Simulation summary

1L-Sb2Te3/1L-WSi2N4; HSE06 with r²SCAN's spin-orbit shift; calculated E_g(WSi2N4): 2.730 eV; calculated E_g(Sb2Te3): 0.718 eV
1L-WSeTe/1L-W0.5Mo0.5Se2; HSE06 with r²SCAN's spin-orbit shift; calculated E_g(W0.5Mo0.5Se2): 1.759 eV; calculated E_g(WSeTe): 1.493 eV
1L-WS2/1L-Cu2WS4; HSE06 with r²SCAN's spin-orbit shift; calculated E_g(Cu2WS4): 2.485 eV; calculated E_g(WS2): 2.044 eV
1L-GeSe/1L-GeH; HSE06 with r²SCAN's spin-orbit shift; calculated E_g(GeH): 1.952 eV; calculated E_g(GeSe): 1.819 eV
1L-GeH/1L-HfS2; HSE06 with r²SCAN's spin-orbit shift (remark: unreliable, as it has next to no gap); calculated E_g(HfS2): 2.007 eV; calculated E_g(GeH): 1.952 eV
1L-GaGeTe/1L-In2Se3-oct; HSE06 with r²SCAN's spin-orbit shift (remark: unreliable, as it has next to no gap); calculated E_g(In2Se3-oct): 1.504 eV; calculated E_g(GaGeTe): 1.585 eV
1L-W0.25Mo0.75Se2/1L-MoSTe; HSE06 with r²SCAN's spin-orbit shift; calculated E_g(MoSTe): 1.490 eV; calculated E_g(W0.25Mo0.75Se2): 1.776 eV
1L-W0.5Mo0.5Te2/1L-In2Se3-oct; HSE06 with r²SCAN's spin-orbit shift (remark: unreliable, as it has next to no gap); calculated E_g(In2Se3-oct): 1.504 eV; calculated E_g(W0.5Mo0.5Te2): 1.286 eV
1L-BiOI/1L-MoSi2N4; HSE06 with r²SCAN's spin-orbit shift; calculated E_g(MoSi2N4): 2.396 eV; calculated E_g(BiOI): 2.015 eV
MoO3 on ZrSSe; HSE06 with r²SCAN's spin-orbit shift (remark: unreliable, as it has next to no gap); calculated E_g(ZrSSe): 1.376 eV; calculated E_g(MoO3): 3.037 eV
Sb2Te3 on GeI2; HSE06 with r²SCAN's spin-orbit shift; calculated E_g(GeI2): 2.665 eV; calculated E_g(Sb2Te3): 0.718 eV
1L-PtSeTe/1L-ZrSSe; HSE06 with r²SCAN's spin-orbit shift (remark: unreliable, as it has next to no gap); calculated E_g(ZrSSe): 1.376 eV; calculated E_g(PtSeTe): 1.131 eV